[r²SCAN+rVV10, from the optical spectrum] orthorhombic PdBr2F (space group Immm, #71): Drude plasma frequency = 3.32 eV
[r²SCAN+rVV10, from the optical spectrum] rhombohedral Rb2H (space group R-3m, #166): Drude plasma frequency = 2.35 eV
[r²SCAN+rVV10, from the optical spectrum] Pt3In5Bi (space group P3m1): Drude plasma frequency = 5.72 eV
[r²SCAN, from the optical spectrum] tetragonal AcSbTe (space group I4/mmm, #139): Drude plasma frequency = 4.37 eV
[r²SCAN, from the optical spectrum] orthorhombic Sr2AgSi3 (space group Fmmm, #69): Drude plasma frequency = 1.55 eV
[r²SCAN, from the optical spectrum] SrCu2Al (space group R-3m): Drude plasma frequency = 5.82 eV
[r²SCAN, from the optical spectrum] tetragonal sodium germanide (space group P4/mmm, #123): Drude plasma frequency = 8.34 eV
[PBEsol, from the optical spectrum] PbIn2Zr2S4 (space group P-3m1), wavelength: 633, thickness: 10: Drude plasma frequency = 4.92 eV
[r²SCAN, from the optical spectrum] SrBi (space group Pm-3m), wavelength: 633, thickness: 10: Drude plasma frequency = 6.15 eV
[r²SCAN, from the optical spectrum] tetragonal PdCd3 (space group I4/mmm, #139): Drude plasma frequency = 7.35 eV
[PBEsol, from the optical spectrum] orthorhombic Pd3Pt2ZnSe (space group Pmm2, #25), wavelength: 633, thickness: 10: Drude plasma frequency = 2.18 eV
[r²SCAN, from the optical spectrum] orthorhombic TaPd2 (space group Immm, #71): Drude plasma frequency = 5.55 eV